Simulation summary

formula	space group	theory	HSE06 electron DOS mass [m₀]
InNbO4 (indium niobate)	P2/c, No. 13	HSE06 with spin-orbit coupling where it matters, at 300 K	2.28